Simulation summary

DFT (r2SCAN) predicts that Ni21Zn2B20 (I4/mmm) has a ρλ figure of merit along the worst transport axis of 34.7 ×10⁻¹⁶ Ω m².

DFT (r2SCAN) gives SrY3Ru (Pmma) a ρλ figure of merit along the worst transport axis of 45.1 ×10⁻¹⁶ Ω m² and a current spin polarization of 1 %.